Calculated properties

crystal & space group & system & method & remark & result & experimental value \\
\hline
F$\bar{4}$3m GaP(110)/F$\bar{4}$3m CdTe(110) interface & - & - & r2SCAN+rVV10 & - & work of separation per unit area 0.549 J m-2; d$_{min}$ (film–substrate) 2.48 angstrom; dipole potential step across the interface 0.599 eV & - \\
Fm$\bar{3}$m ZrO$_2$(111)/R$\bar{3}$m GaGeTe(0001) interface & - & - & r2SCAN+rVV10 & - & work of separation per unit area 0.266 J m-2; d$_{min}$ (film–substrate) 3.33 angstrom; dipole potential step across the interface 0.0647 eV & - \\
film of P6$_3$mc CdBr$_2$(0001) [4H polytype] on P$\bar{3}$m1 Pr$_2$O$_3$(0001) & - & - & r2SCAN+rVV10 with HSE06 band edges & 4f levels left out & barrier height for holes going from the film to the substrate -1.48 eV; barrier height for electrons going from the substrate to the film -2.79 eV & - \\
P6/mmm ScB$_2$(10$\bar{1}$1)/I$\bar{4}$2d CuBSe$_2$(101) interface & - & - & r2SCAN+rVV10 & - & d$_{min}$ (film–substrate) 1.99 angstrom; dipole potential step across the interface -0.626 eV & - \\
film of P3$_1$21 AlPO$_4$(0001) on I$\bar{4}$2d SiO$_2$(101) & - & - & r2SCAN+rVV10 with HSE06 band edges & - & barrier height for electrons going from the substrate to the film 0.0145 eV & - \\
Zr$_9$O$_{10}$ (zirconium oxide) & Amm2 & - & r2SCAN meta-GGA & - & decomposition energy (negative if stable) 39 meV atom⁻¹ & - \\
P63/mmc C(0001) on I4/mmm SnF4(001) & - & - & r2SCAN+rVV10 with HSE06 band edges & this method failed a lab check: a barrier's change between two metals on one substrate & Schottky barrier height for electrons 0.0436 eV; Schottky barrier height for holes 5.50 eV & - \\
TiW$_2$C (titanium tungsten carbide) & P4/nmm & partner: MgO(001) & r2SCAN+rVV10 & - & r2SCAN+rVV10 work of adhesion to MgO(001) 2.60 J m-2 & - \\
Pnma Ir$_3$Si$_4$(100)/I4/mmm Y$_2$BiO$_2$(103) interface & - & - & r2SCAN+rVV10 & - & work of separation per unit area 1.90 J m-2; d$_{min}$ (film–substrate) 1.67 angstrom; contact potential difference Φ(film) − Φ(substrate) 0.785 eV & - \\
film of I4$_1$/a SrWO$_4$(001) on Cmc2$_1$ SrBi$_2$Ta$_2$O$_9$(100) & - & - & r2SCAN+rVV10 with HSE06 band edges & - & barrier height for holes going from the film to the substrate -0.610 eV; barrier height for electrons going from the substrate to the film 1.60 eV & - \\
P63mc PbI2(0001) on Pnma Sb2S3(100) & - & - & r2SCAN+rVV10 with HSE06 band edges & - & barrier height for holes going from the film to the substrate -0.738 eV; barrier height for electrons going from the substrate to the film -0.324 eV & - \\
PbHg3CdZn4Sn3O16 & P1 & - & HSE06 hybrid DFT & - & minimum vertical separation between the two lowest conduction bands near the CBM (HSE06, up to 5 eV) 2.72 eV & - \\
Fm$\bar{3}$m CoSi$_2$(110)/Pmc2$_1$ AlGaN$_2$(100) [wurtzite (11-20)] interface & - & - & r2SCAN+rVV10 & this method failed a lab check: work of separation & work of separation per unit area 2.36 J m-2 & - \\
R$\bar{3}$c GaF$_3$(11$\bar{2}$0)/P4$_2$/mnm GeO$_2$(100) interface & - & - & r2SCAN+rVV10 & - & work of separation per unit area 1.83 J m-2; d$_{min}$ (film–substrate) 1.89 angstrom; dipole potential step across the interface 0.986 eV & - \\
HfC on top of AlSb(110) & - & - & r2SCAN meta-GGA & - & energy per unit interface area 0.978 J m-2 & - \\
film of P4$_2$/mnm MgF$_2$(100) on F$\bar{4}$3m GaAs(100) & - & - & r2SCAN+rVV10 with HSE06 band edges & - & barrier height for holes going from the film to the substrate -7.11 eV; barrier height for electrons going from the substrate to the film 1.21 eV & - \\
I4/mmm NbPd$_3$(112)/P4$_2$/mnm SnO$_2$(101) interface & - & - & r2SCAN+rVV10 & - & d$_{min}$ (film–substrate) 1.89 angstrom; dipole potential step across the interface -1.08 eV & - \\
F$\bar{4}$3m ZnSe(110)/P4/nmm Bi$_2$OS$_2$(001) interface, coincidence cell 2 & - & - & r2SCAN+rVV10 & - & work of separation per unit area 0.418 J m-2; d$_{min}$ (film–substrate) 2.45 angstrom; dipole potential step across the interface 0.377 eV & - \\
Fm$\bar{3}$m ScAs(100) deposited on P4$_2$/mnm TiO$_2$(100) & - & - & r2SCAN+rVV10 with HSE06 band edges & this method failed a lab check: a barrier's change between two metals on one substrate & Schottky barrier height for electrons 0.463 eV; Schottky barrier height for holes 2.91 eV & - \\
film of P6$_3$mc GaN(10$\bar{1}$0) on R$\bar{3}$c Al$_2$O$_3$(01$\bar{1}$2) & - & - & r2SCAN+rVV10 with HSE06 band edges & - & barrier height for holes going from the film to the substrate 2.00 eV; barrier height for electrons going from the substrate to the film -2.99 eV & the interface of GaN with Al2O3: valence band offset 1.8 eV (in size, film, plasma-enhanced ALD Al2O3, XPS and UPS), conduction band offset 2.2 eV (Al2O3's edge is the higher, (0001) face, GaN (0001) surface, photoemission) \\
La3MnN5 & I4/mcm & - & r2SCAN meta-GGA & - & maximum on-site magnetic moment 0.83 Bohr magnetons; volume magnetization μ$_{0M}$ 0.09 T; Fermi-level spin polarization magnitude 100 %; energy change from FM to the most stable non-FM ordering 25 meV per magnetic atom & - \\
Fm$\bar{3}$m Au(111)/P6$_3$/m Nb$_3$Te$_4$(10$\bar{1}$0) interface & - & - & r2SCAN+rVV10 & - & d$_{min}$ (film–substrate) 2.70 angstrom & - \\
P6$_3$mc MgTe(10$\bar{1}$0)/Pmn2$_1$ Cu$_3$AsS$_4$(010) interface & - & - & r2SCAN+rVV10 & - & work of separation per unit area 0.443 J m-2; d$_{min}$ (film–substrate) 2.44 angstrom; dipole potential step across the interface -0.0107 eV & - \\
R$\bar{3}$m Sb$_2$Te$_2$Se(0001)/F$\bar{4}$3m CdSe(111)A interface & - & - & r2SCAN+rVV10 & - & work of separation per unit area 0.360 J m-2; d$_{min}$ (film–substrate) 3.17 angstrom; dipole potential step across the interface -0.343 eV & - \\